Relaxed structures from a DFT study of the Sb vacancy at the Al core of the 30° Shockley partial in AlSb (F-43m)

They can include metastable forms and reference structures, such as a clean host or a free molecule. Learned potentials proposed many of the starting structures, and made any amorphous part.

The defect in the dipole's cell (Al288Sb287, charge +1), relaxed in r2SCAN:
575
Lattice="23.3494 -21.4254 1.0394 22.1577 21.4254 -0.9375 0 0 17.4789" pbc="T T T"
Sb 13.606 10.25 -0.402
Al 16.141 11.139 -0.267
Al 31.294 11.136 -0.33
Sb 18.733 6.683 -0.212
Sb 26.319 6.661 -0.177
Al 28.834 7.549 -0.236
Al 21.262 7.553 -0.176
Sb 21.239 10.229 -0.192
Sb 28.791 10.22 -0.24
Al 23.765 11.122 -0.183
Sb 16.176 13.818 -0.235
Al 18.711 14.706 -0.155
Al 26.278 14.686 -0.179
Sb 23.874 3.106 -0.089
Al 18.802 4.008 -0.139
Al 26.391 3.988 -0.117
Sb 23.757 13.794 -0.145
Sb 18.791 17.377 -0.064
Sb 26.301 17.36 -0.096
Al 24 0.434 0.041
Al 16.574 0.456 0.047
Al 21.331 18.282 -0.036
Sb 14.119 -0.489 0.135
Al 14.14 -3.171 0.298
Al 29.266 -3.121 0.254
Sb 31.905 -7.561 0.421
Sb 34.46 -3.906 0.415
Al 11.682 -6.87 0.499
Al 34.432 -6.607 0.522
Sb 11.71 -4.24 0.506
Sb 9.132 -7.635 0.641
Al 6.646 -3.153 0.771
Al 37.018 -3.056 0.909
Sb 6.702 -0.46 0.932
Al 4.253 0.482 1.045
Sb 44.905 -0.466 1.166
Al 42.405 0.445 1.233
Sb 4.614 3.139 1.322
Sb 37.195 -0.4 1.366
Al 7.183 4.008 1.398
Sb 7.245 6.688 1.497
Al 37.583 4.082 1.616
Sb 37.625 6.743 1.656
Al 9.796 7.546 1.704
Sb 12.444 3.073 1.826
Sb 35.077 3.26 1.81
Al 32.596 7.619 1.804
Sb 32.556 10.279 1.839
Al 12.33 11.178 1.752
Sb 14.914 6.682 1.867
Sb 30.107 6.675 1.936
Sb 17.422 10.244 1.927
Sb 10.44 -0.672 1.995
Al 14.972 4.003 1.954
Al 30.165 3.999 2.005
Sb 22.535 6.672 2.018
Al 25.062 7.545 2.007
Al 17.447 7.564 1.957
Sb 25.017 10.219 1.997
Al 19.946 11.14 1.965
Al 27.535 11.107 1.954
Sb 19.979 13.81 2.028
Sb 27.52 13.778 1.987
Al 22.512 14.697 2.05
Sb 32.742 -0.451 2.119
Sb 20.079 3.119 2.069
Sb 27.661 3.097 2.066
Al 22.604 3.997 2.085
Sb 22.563 17.368 2.142
Al 25.089 18.276 2.118
Sb 25.297 -0.446 2.229
Al 20.238 0.449 2.245
Al 27.815 0.427 2.18
Sb 17.731 -0.447 2.293
Al 12.824 0.446 2.253
Sb 20.405 -18.301 2.395
Al 22.926 -17.396 2.358
Sb 22.997 -14.719 2.441
Sb 22.923 -4.008 2.378
Al 17.874 -3.121 2.405
Al 25.444 -3.12 2.385
Al 17.977 -13.805 2.506
Al 25.524 -13.827 2.451
Sb 17.974 -11.133 2.532
Sb 25.545 -11.149 2.482
Al 28.076 -10.261 2.529
Al 20.491 -10.247 2.484
Sb 20.465 -7.572 2.467
Sb 28.065 -7.582 2.499
Al 22.985 -6.683 2.45
Sb 15.373 -4.03 2.499
Sb 30.561 -4.012 2.48
Al 33.084 -3.074 2.53
Al 15.415 -6.706 2.551
Al 30.597 -6.688 2.58
Al 10.4 -3.286 2.618
Al 35.055 0.722 2.619
Sb 33.159 -11.182 2.688
Al 12.927 -10.289 2.678
Sb 12.913 -7.626 2.712
Sb 35.705 -7.552 2.738
Al 7.873 -6.76 2.841
Sb 7.885 -4.097 2.904
Al 38.248 -6.688 2.97
Al 8.168 0.454 3.002
Sb 38.319 -4.014 3.068
Al 40.882 -3.142 3.167
Sb 3.086 -0.468 3.238
Al 0.592 0.447 3.306
Sb 41.155 -0.476 3.4
Al 38.657 0.403 3.502
Sb 8.51 3.08 3.567
Sb 38.807 3.102 3.75
Al 11.089 3.911 3.948
Sb 11.089 6.616 3.921
Al 36.371 7.612 3.861
Al 33.874 4.18 4.006
Sb 33.834 6.819 3.997
Al 13.627 7.552 4.035
Sb 13.591 10.248 3.966
Al 31.288 11.134 4.046
Al 28.853 7.562 4.125
Sb 21.27 10.208 4.136
Sb 28.768 10.232 4.146
Al 16.113 11.156 4.069
Sb 16.155 13.832 4.135
Sb 16.261 3.12 4.181
Sb 31.432 3.105 4.176
Al 18.797 4.004 4.236
Al 26.4 3.982 4.244
Sb 26.353 6.649 4.165
Sb 18.729 6.681 4.158
Al 21.267 7.522 4.21
Al 23.797 11.123 4.2
Sb 23.766 13.793 4.221
Al 18.689 14.709 4.194
Al 26.29 14.687 4.19
Al 31.521 0.41 4.329
Sb 23.872 3.142 4.295
Sb 18.771 17.379 4.322
Sb 26.341 17.366 4.272
Al 21.319 18.257 4.349
Sb 29.021 -0.463 4.412
Sb 21.535 -0.436 4.423
Al 16.41 0.454 4.446
Al 24.036 0.462 4.407
Sb 24.168 -18.299 4.539
Al 19.151 -17.401 4.598
Al 26.705 -17.392 4.555
Sb 26.784 -14.715 4.642
Al 21.736 -13.825 4.634
Sb 24.253 -7.579 4.643
Sb 19.148 -4.009 4.587
Sb 26.725 -4.02 4.589
Al 21.658 -3.112 4.555
Al 29.252 -3.124 4.63
Sb 13.882 -0.467 4.563
Sb 19.219 -14.721 4.674
Al 29.323 -13.828 4.711
Sb 21.749 -11.146 4.666
Sb 29.356 -11.144 4.729
Al 16.719 -10.252 4.73
Al 24.273 -10.256 4.663
Sb 16.695 -7.581 4.72
Al 19.206 -6.684 4.654
Al 26.781 -6.695 4.671
Al 14.095 -3.138 4.674
Sb 14.212 -11.158 4.827
Al 31.894 -10.251 4.848
Sb 31.908 -7.558 4.789
Sb 34.477 -3.903 4.778
Al 11.615 -6.698 4.88
Al 34.437 -6.606 4.884
Sb 11.585 -4 4.893
Sb 9.115 -7.623 5.018
Al 6.709 -3.163 5.136
Sb 6.98 -0.481 5.241
Al 35.114 0.721 5.234
Al 37.056 -3.088 5.254
Al 4.45 0.442 5.38
Sb 44.827 -0.483 5.569
Al 42.331 0.442 5.641
Sb 37.431 -0.468 5.713
Sb 4.643 3.116 5.682
Al 7.2 3.994 5.748
Sb 7.254 6.679 5.854
Al 37.61 4.083 5.955
Sb 37.633 6.744 6.025
Al 19.749 11.276 5.983
Sb 35.12 3.236 6.135
Al 9.8 7.546 6.064
Al 12.331 11.182 6.127
Sb 12.42 3.059 6.225
Al 32.586 7.628 6.209
Sb 32.561 10.286 6.215
Al 14.97 3.995 6.343
Al 30.156 4.005 6.341
Sb 14.937 6.68 6.253
Sb 30.096 6.68 6.309
Al 25.088 7.528 6.332
Sb 17.36 10.227 6.296
Sb 27.653 3.104 6.441
Sb 20.096 3.152 6.443
Sb 22.546 6.744 6.428
Al 17.496 7.544 6.362
Sb 24.951 10.186 6.411
Al 27.483 11.091 6.351
Sb 19.985 13.849 6.415
Sb 27.487 13.756 6.373
Sb 32.961 -0.39 6.472
Al 22.605 4.05 6.478
Al 22.554 14.647 6.45
Sb 22.574 17.331 6.513
Al 25.094 18.262 6.48
Sb 25.27 -0.453 6.613
Sb 17.767 -0.434 6.597
Al 27.773 0.433 6.583
Al 20.264 0.473 6.584
Al 22.913 -17.395 6.734
Sb 20.39 -18.303 6.77
Sb 22.99 -14.718 6.814
Al 25.517 -13.818 6.825
Sb 20.465 -7.572 6.842
Al 22.985 -6.686 6.823
Sb 15.382 -4.027 6.84
Sb 22.922 -4.011 6.753
Sb 30.586 -3.989 6.844
Al 17.881 -3.111 6.76
Al 25.441 -3.125 6.755
Al 12.676 0.437 6.806
Al 17.983 -13.802 6.873
Sb 17.977 -11.131 6.907
Sb 25.545 -11.141 6.852
Al 28.078 -10.252 6.902
Al 20.494 -10.246 6.857
Sb 28.076 -7.571 6.87
Al 15.424 -6.704 6.905
Al 30.61 -6.671 6.948
Al 33.115 -3.038 6.887
Al 12.932 -10.29 7.01
Sb 12.922 -7.628 7.005
Sb 33.162 -11.182 7.057
Sb 35.694 -7.549 7.11
Al 7.846 -6.78 7.228
Al 10.368 -3.284 7.197
Al 38.229 -6.676 7.348
Sb 7.855 -4.12 7.314
Sb 38.296 -4.002 7.465
Sb 3.131 -0.476 7.535
Al 40.856 -3.129 7.553
Al 0.635 0.445 7.62
Al 8.002 0.468 7.563
Sb 10.379 -0.665 7.805
Sb 41.057 -0.457 7.822
Al 38.551 0.478 7.963
Sb 8.467 3.101 7.959
Sb 38.79 3.15 8.136
Al 36.367 7.618 8.227
Al 11.061 3.924 8.326
Al 33.871 4.057 8.349
Sb 11.075 6.626 8.289
Sb 13.601 10.251 8.337
Sb 33.859 6.728 8.355
Al 13.616 7.553 8.398
Al 31.29 11.138 8.408
Sb 31.396 3.133 8.535
Sb 16.363 3.208 8.548
Sb 18.983 6.915 8.527
Al 28.829 7.542 8.503
Sb 28.785 10.214 8.498
Al 16.118 11.179 8.47
Sb 16.142 13.841 8.504
Al 31.607 0.472 8.616
Sb 23.882 3.121 8.65
Al 26.4 4.001 8.622
Al 18.9 4.175 8.6
Sb 26.313 6.669 8.562
Al 21.574 8.116 8.566
Al 23.351 10.637 8.569
Sb 23.629 13.479 8.597
Al 26.154 14.546 8.563
Al 18.665 14.714 8.586
Sb 26.251 17.259 8.643
Sb 29.1 -0.453 8.745
Sb 18.788 17.38 8.676
Al 21.337 18.269 8.704
Sb 21.492 -0.44 8.799
Al 24.002 0.445 8.781
Al 16.608 0.524 8.786
Sb 24.18 -18.302 8.898
Al 26.716 -17.396 8.91
Al 21.645 -3.115 8.923
Sb 14.149 -0.445 8.873
Al 19.151 -17.396 8.975
Sb 19.217 -14.718 9.046
Sb 26.789 -14.718 9.001
Al 21.735 -13.823 9.007
Sb 21.753 -11.145 9.036
Al 24.276 -10.253 9.035
Sb 24.261 -7.576 9.012
Al 19.193 -6.683 9.024
Al 26.788 -6.688 9.039
Sb 19.132 -4.006 8.956
Sb 26.737 -4.011 8.956
Al 14.155 -3.14 9.036
Al 29.267 -3.118 8.992
Al 29.33 -13.838 9.072
Sb 29.357 -11.152 9.096
Al 16.706 -10.252 9.1
Sb 16.678 -7.577 9.092
Sb 14.189 -11.137 9.196
Al 31.893 -10.255 9.216
Sb 31.903 -7.56 9.161
Al 11.685 -6.86 9.238
Sb 11.725 -4.226 9.245
Sb 34.457 -3.904 9.154
Al 34.43 -6.605 9.262
Sb 9.133 -7.632 9.381
Al 6.602 -3.206 9.511
Al 37.014 -3.055 9.648
Sb 6.69 -0.499 9.668
Al 4.255 0.475 9.784
Sb 44.902 -0.476 9.906
Al 42.405 0.443 9.972
Sb 37.192 -0.4 10.105
Sb 4.615 3.133 10.06
Al 7.182 4.007 10.136
Sb 7.244 6.688 10.234
Al 37.582 4.081 10.355
Sb 37.624 6.742 10.395
Al 9.795 7.547 10.44
Sb 35.076 3.26 10.55
Al 32.592 7.618 10.543
Al 12.333 11.18 10.499
Sb 12.458 3.083 10.562
Sb 14.947 6.695 10.596
Sb 32.563 10.278 10.569
Sb 10.444 -0.668 10.729
Al 14.988 4.017 10.687
Al 30.166 3.999 10.746
Sb 22.547 6.744 10.715
Sb 30.102 6.674 10.679
Al 17.504 7.547 10.666
Sb 17.385 10.23 10.657
Sb 24.966 10.188 10.702
Al 27.494 11.098 10.667
Sb 27.496 13.764 10.72
Sb 27.661 3.104 10.809
Sb 20.092 3.153 10.801
Al 22.604 4.05 10.798
Al 25.089 7.53 10.79
Sb 19.974 13.859 10.764
Al 22.545 14.651 10.756
Al 25.083 18.257 10.847
Sb 32.74 -0.451 10.859
Al 27.816 0.433 10.92
Sb 22.564 17.334 10.871
Sb 25.302 -0.451 10.96
Sb 17.74 -0.428 11.027
Al 12.829 0.455 10.991
Al 20.245 0.473 10.977
Sb 20.406 -18.303 11.134
Al 22.926 -17.397 11.098
Sb 22.926 -4.01 11.114
Al 17.88 -3.108 11.14
Al 25.447 -3.124 11.121
Al 19.76 11.267 11.096
Sb 22.996 -14.72 11.181
Al 17.977 -13.806 11.245
Al 25.523 -13.827 11.191
Sb 25.544 -11.148 11.222
Al 20.492 -10.247 11.223
Sb 20.467 -7.572 11.204
Sb 28.066 -7.582 11.24
Al 22.987 -6.685 11.188
Sb 15.38 -4.02 11.235
Sb 30.56 -4.011 11.22
Sb 17.976 -11.134 11.272
Al 28.075 -10.26 11.27
Al 15.418 -6.698 11.287
Al 30.597 -6.687 11.321
Al 33.084 -3.073 11.271
Sb 33.162 -11.18 11.428
Al 12.932 -10.287 11.413
Sb 12.918 -7.622 11.448
Al 10.395 -3.284 11.351
Al 35.053 0.722 11.36
Sb 35.699 -7.55 11.481
Al 7.855 -6.766 11.572
Sb 7.879 -4.103 11.641
Al 38.236 -6.681 11.732
Al 8.161 0.443 11.731
Sb 38.315 -4.009 11.81
Al 40.877 -3.137 11.909
Sb 3.084 -0.483 11.971
Al 0.595 0.447 12.039
Sb 41.151 -0.473 12.137
Al 38.653 0.404 12.242
Sb 8.509 3.073 12.299
Sb 38.806 3.103 12.49
Sb 11.091 6.616 12.65
Al 36.371 7.612 12.6
Al 11.087 3.91 12.679
Al 33.873 4.18 12.746
Sb 33.833 6.819 12.736
Sb 13.606 10.249 12.706
Al 13.629 7.553 12.761
Al 31.289 11.134 12.767
Sb 16.262 3.119 12.917
Sb 31.432 3.105 12.917
Sb 18.731 6.68 12.899
Al 21.271 7.521 12.922
Al 28.854 7.561 12.874
Sb 28.769 10.23 12.85
Al 23.801 11.125 12.914
Al 16.132 11.155 12.872
Sb 16.157 13.832 12.882
Al 26.29 14.688 12.929
Sb 23.873 3.136 12.999
Al 18.799 4.003 12.974
Al 26.4 3.979 12.995
Sb 26.354 6.647 12.955
Sb 21.274 10.208 12.96
Sb 23.766 13.795 12.964
Al 18.687 14.717 12.989
Sb 26.341 17.367 13.007
Al 31.52 0.41 13.07
Al 24.037 0.458 13.129
Sb 18.77 17.386 13.057
Al 21.318 18.262 13.072
Sb 29.02 -0.462 13.151
Sb 21.536 -0.439 13.151
Al 16.411 0.453 13.183
Sb 24.171 -18.3 13.277
Al 19.151 -17.402 13.336
Al 26.707 -17.391 13.291
Sb 19.149 -4.011 13.322
Sb 26.725 -4.02 13.328
Al 21.659 -3.115 13.288
Sb 13.882 -0.467 13.3
Sb 19.218 -14.722 13.413
Sb 26.785 -14.714 13.38
Al 21.735 -13.825 13.373
Al 29.324 -13.826 13.448
Sb 21.748 -11.146 13.405
Al 24.272 -10.256 13.403
Sb 24.253 -7.579 13.382
Al 19.206 -6.685 13.39
Al 26.781 -6.695 13.411
Al 14.095 -3.138 13.41
Al 29.252 -3.124 13.37
Sb 29.357 -11.143 13.468
Al 16.718 -10.252 13.467
Sb 16.694 -7.581 13.456
Sb 31.908 -7.557 13.53
Sb 34.477 -3.903 13.52
Sb 14.211 -11.157 13.565
Al 31.895 -10.251 13.587
Al 11.615 -6.697 13.611
Al 34.437 -6.606 13.632
Sb 11.585 -3.998 13.625
Sb 9.115 -7.623 13.743
Al 6.709 -3.163 13.874
Al 37.056 -3.089 14.001
Sb 6.98 -0.48 13.979
Al 35.114 0.721 13.975
Al 4.45 0.444 14.11
Sb 44.826 -0.478 14.296
Al 42.33 0.445 14.378
Sb 4.645 3.118 14.417
Sb 37.431 -0.467 14.455
Al 7.202 3.997 14.48
Sb 7.257 6.681 14.588
Al 37.609 4.084 14.695
Sb 37.633 6.745 14.764
Al 9.804 7.547 14.799
Sb 35.12 3.237 14.874
Al 32.59 7.628 14.949
Sb 32.553 10.286 14.947
Al 12.338 11.181 14.87
Sb 12.403 3.048 14.957
Sb 14.902 6.664 14.982
Sb 17.422 10.235 15.043
Al 14.949 3.978 15.071
Al 30.154 4.004 15.083
Sb 22.539 6.67 15.126
Sb 30.102 6.679 15.053
Al 25.065 7.543 15.115
Al 17.439 7.553 15.069
Sb 25.017 10.216 15.109
Al 19.945 11.135 15.124
Al 27.535 11.103 15.062
Sb 19.982 13.806 15.14
Sb 27.514 13.773 15.103
Sb 32.96 -0.391 15.213
Sb 20.086 3.118 15.175
Sb 27.653 3.097 15.185
Al 22.609 3.995 15.189
Al 22.515 14.697 15.156
Sb 22.571 17.369 15.241
Al 25.097 18.282 15.209
Sb 17.761 -0.453 15.332
Sb 25.266 -0.453 15.346
Al 20.261 0.447 15.315
Al 27.772 0.426 15.324
Sb 20.391 -18.301 15.509
Al 22.914 -17.393 15.471
Sb 22.92 -4.012 15.49
Al 17.876 -3.126 15.496
Al 25.439 -3.124 15.492
Al 12.668 0.428 15.544
Sb 22.991 -14.716 15.552
Al 17.983 -13.802 15.612
Al 25.518 -13.817 15.563
Sb 17.975 -11.131 15.647
Sb 25.545 -11.14 15.592
Al 28.078 -10.251 15.642
Al 20.492 -10.246 15.596
Sb 20.463 -7.572 15.581
Sb 28.075 -7.57 15.611
Al 15.42 -6.711 15.641
Al 22.983 -6.686 15.561
Sb 15.376 -4.037 15.576
Sb 30.585 -3.99 15.583
Al 33.115 -3.038 15.629
Al 12.926 -10.292 15.745
Sb 12.916 -7.63 15.739
Al 30.609 -6.671 15.688
Sb 33.167 -11.181 15.793
Sb 35.702 -7.55 15.852
Al 10.373 -3.282 15.931
Al 7.867 -6.771 15.959
Al 38.242 -6.684 16.109
Sb 7.863 -4.11 16.05
Sb 38.301 -4.007 16.207
Al 40.86 -3.127 16.297
Sb 3.131 -0.46 16.267
Al 8.006 0.483 16.295
Al 0.632 0.451 16.352
Sb 10.373 -0.665 16.548
Sb 41.06 -0.454 16.56
Al 38.553 0.479 16.703
Sb 8.467 3.111 16.694
Sb 38.79 3.151 16.875
Sb 11.068 6.625 17.028
Al 36.369 7.619 16.967
Al 11.059 3.924 17.065
Al 33.872 4.058 17.089
Sb 33.862 6.729 17.095
Al 13.604 7.555 17.137
Sb 16.279 3.114 17.285
Sb 31.396 3.133 17.275
Al 31.606 0.471 17.356
Sb 29.1 -0.457 17.485
Sb 21.488 -0.45 17.538
Sb 24.18 -18.297 17.636
Al 26.717 -17.394 17.646
Al 19.151 -17.394 17.714
Sb 26.791 -14.716 17.739
Al 21.735 -13.822 17.746
Sb 19.128 -4.012 17.696
Sb 26.733 -4.007 17.697
Al 21.642 -3.122 17.663
Sb 19.217 -14.716 17.785
Al 29.334 -13.839 17.81
Sb 29.359 -11.152 17.834
Sb 21.752 -11.144 17.776
Al 16.701 -10.254 17.839
Al 24.276 -10.252 17.775
Sb 16.673 -7.58 17.831
Sb 24.259 -7.574 17.752
Al 19.189 -6.687 17.764
Al 26.785 -6.685 17.779
Sb 14.181 -11.136 17.935
Al 31.895 -10.256 17.953
